Simulation summary

r2SCAN gives Ba2Ag3InAl4 (P-4m2) a cell parameter a of 4.628 angstrom and a cell parameter along the c axis of 11.32 angstrom.
PBEsol predicts that Au-site Mg (Mg_Au) in Au2Ti (I4/mmm, tetragonal) (with 25% magnesium) (remark: doubtful: the cells may differ in a second way, such as a distortion that only some of them made, so their differences needn't come from the stated change) has a cell parameter a of 3.421 angstrom, a cell parameter along the c axis of 8.553 angstrom, an average distance from the dopant site to its 10 nearest neighbors of 2.851 angstrom and a change in average atomic volume of 1.248 %.
r2SCAN gives Pb substituting for In in CuInSiTe4 (I-4) (1 in 5) a cell parameter a of 6.301 angstrom, a cell parameter along the c axis of 11.34 angstrom, an average distance from the dopant site to its 4 nearest neighbors of 3.023 angstrom and a change in average atomic volume of 1.598 %.
r2SCAN predicts that baddeleyite-type titanium dioxide has a cell parameter a of 4.809 angstrom, a lattice constant b of 4.878 angstrom, a cell parameter along the c axis of 5.035 angstrom, a calculated density of 4.558 g/cm³, an average distance from each atom to its closest neighbor of 1.919 angstrom and an average bond length from Ti to its 7 closest atoms of 2.027 angstrom. Experimentally, TiO2 (P21/c) has a density of 4.72 g/cm³ (akaogiite).
r2SCAN gives Ti-site Pb (Pb_Ti) in NiAs-type titanium monoselenide (P63/mmc, hexagonal) (site fraction 1/18) a cell parameter a of 3.493 angstrom, a cell parameter along the c axis of 6.812 angstrom, an average distance from the dopant site to its 6 nearest neighbors of 2.863 angstrom and a change in average atomic volume of 4.907 %.
PBEsol predicts that Se-site Br (Br_Se) in NpSbSe (P4/nmm, tetragonal) (site fraction 1/8) has a cell parameter a of 4.118 angstrom, a cell parameter along the c axis of 8.467 angstrom, an average distance from the dopant site to its 5 nearest neighbors of 3.009 angstrom and a change in average atomic volume of 0.979 %.
r2SCAN predicts that CrMo2N4W (P-6m2, hexagonal) has a cell parameter a of 2.807 angstrom, a cell parameter along the c axis of 11.20 angstrom, a calculated density of 10.51 g/cm³, an average distance from each atom to its closest neighbor of 2.100 angstrom and a shortest interatomic distance d_min of 2.050 angstrom.
r2SCAN predicts that Cu-site Au (Au_Cu) in stannite CZTS (site fraction 1/10) has a cell parameter a of 5.421 angstrom, a cell parameter along the c axis of 10.93 angstrom, an average distance from the dopant site to its 4 nearest neighbors of 2.588 angstrom and a change in average atomic volume of 1.364 %.
r2SCAN+D3(BJ) gives S-site Br (Br_S) (site 4 of 4) in CuS4Ta2 (P3m1, trigonal) (site fraction 1/16) a cell parameter a of 3.346 angstrom, a cell parameter along the c axis of 12.74 angstrom, an average distance from the impurity site to its closest neighbour of 2.287 angstrom and a change in average atomic volume of 0.895 %.
r2SCAN gives Sn-site Co (Co_Sn) in stannite copper cadmium tin sulfide (site fraction 1/4) a cell parameter a of 5.531 angstrom, a cell parameter along the c axis of 10.82 angstrom, an average distance from the dopant site to its 4 nearest neighbors of 2.240 angstrom and a change in average atomic volume of -2.405 %.
r2SCAN gives Sn-site Lu (Lu_Sn) in L12 Pd3Sn (with 25% lutetium) a cell parameter a of 4.014 angstrom, an average distance from the dopant site to its 12 nearest neighbors of 2.852 angstrom and a change in average atomic volume of 1.014 %.
r2SCAN gives Zn substituting for In (site 4 of 5) in In5Ga2As7 (Cm) (1 in 15) a cell parameter a of 7.297 angstrom, a lattice constant b of 4.213 angstrom, a cell parameter along the c axis of 24.24 angstrom, an average distance from the dopant site to its 4 nearest neighbors of 2.460 angstrom and a change in average atomic volume of -1.363 %.
HSE06 gives strontium oxide (SrO) (P42/mnm, tetragonal) (remark: doubtful: two programs disagree under PBEsol) a cell parameter a of 6.684 angstrom.
PBEsol gives Al8As7Sb (Cm) a cell parameter a of 13.44 angstrom, a lattice constant b of 4.058 angstrom and a cell parameter along the c axis of 14.04 angstrom.
r2SCAN gives Cu-site Au (Au_Cu) (site 3 of 4) in Cu8MgY3 (Cm, monoclinic) (site fraction 1/24) a cell parameter a of 8.936 angstrom, a lattice constant b of 5.171 angstrom, a cell parameter along the c axis of 8.987 angstrom, an average distance from the dopant site to its 12 nearest neighbors of 2.863 angstrom and a change in average atomic volume of 1.127 %.
r2SCAN+D3(BJ) gives Te-site Sb (Sb_Te) (next to 1 Hg and 3 Zn) in HgSTeZn (P2, monoclinic) (with 8.33% antimony) a cell parameter a of 7.276 angstrom, a lattice constant b of 4.219 angstrom, a cell parameter along the c axis of 9.487 angstrom, an average distance from the dopant site to its 4 nearest neighbors of 2.652 angstrom and a change in average atomic volume of -0.206 %.